At the DFT (r2SCAN) level, the Pt_Si–Hᵢ pair in Si (charge +1, Cs symmetry, local vibrational mode: the 2nd highest of 2, mainly a stretch of Si-H) (remark: the structure may be metastable in r2SCAN; may depend on the cell's size and k-points) shows a Δω_harm (H→D at the defect) of -247.3 1/cm, a ν(H)/ν(D) (harmonic, H → D at the defect) of 1.373 and an isotopic shift Δν in the harmonic approximation (³⁰Si relative to ²⁸Si at a site 1.77 Å from the H of the defect) of -1.2 1/cm.